compound, symmetry, system, functional, remark, transition level above valence band (+3/+1) [eV]
HfZrO4, P-1, "B on O's site, an ordered alloy, on the 2i site with 1 Hf + 2 Zr + 1 O neighbours at a mean 2.20 Å", G0W0@r2SCAN + r2SCAN relaxation energies, the host's gap may be too narrow; not converged with the cell's size; not checked against measurements, 3.74